Computed values

rVV10 gives HfSnSe₃S in No. 8 a bulk modulus B0 of 34 GPa.